| Formula | System | Method | Remark | Result |
|---|---|---|---|---|
| underdense amorphous InGaZnO4 of density 5.53 g/cm³ | Zn atom (bonded to 4 O; 3.35 Å from the defect) at an O vacancy (charge 0; the missing O was bonded to 3 In and 1 Ga; nearest metals In at 2.2 Å, Ga at 2.2 Å, In at 2.4 Å, In at 2.8 Å and In at 3.0 Å) | HSE06 on r2SCAN geometries | such values missed their lab check; a learned potential made the glass | quadrupole coupling C_Q of ⁶⁷Zn 22.5 MHz |
| amorphous In-Ga-Zn oxide (In:Ga:Zn = 1:3:6) | Zn atom (bonded to 4 O; 3.88 Å from the defect) at interstitial H (charge +1; as a hydroxyl; nearest metals Zn at 2.4 Å, Zn at 2.5 Å, Zn at 2.7 Å, Ga at 2.9 Å and In at 2.9 Å) | r²SCAN | such values missed their lab check; a learned potential made the glass | quadrupole coupling C_Q of ⁶⁷Zn 17.3 MHz; field-gradient asymmetry η 0.23 |
| a-In-Zn-O (cation ratio In:Zn = 1:3) | Zn atom (bonded to 4 O at 1.92 to 2.03 Å) (the lower in coupling of 2 such), pristine, quenched model 3 | r²SCAN | such values missed their lab check; a learned potential made the glass | quadrupole coupling C_Q of ⁶⁷Zn 21.3 MHz; field-gradient asymmetry η 0.32 |